First-principles data

With HSE06 ΔSCF on r2SCAN+rVV10 geometries, we obtain for a surface O atom (bonded to 3 Hf, and to Ta of the adsorbate; 1.1 Å below the adsorbate-free surface's top heavy atom) beside the adsorbed product of the step O-Ta(NMe2)4* + H2O → O-Ta(NMe2)3(OH)* + HNMe2 (earlier: Ta(NMe2)5 binds at O-H and loses NMe2 as HNMe2) on (1̄11)-oriented monoclinic HfO₂ after surface hydroxylation (2.3 × 10¹⁴ terminal and 2.3 × 10¹⁴ bridging OH groups/cm²) (adsorption density 0.76 nm⁻²) (remark: its lab check passed, but had no case like this; the product may have lower forms) an O 1s core ionization energy (relative to the vacuum level of the surface with no adsorbate, calibrated using one experimental peak) of 535.30 eV and an O 1s CLS relative to the substrate component of 0.10 eV.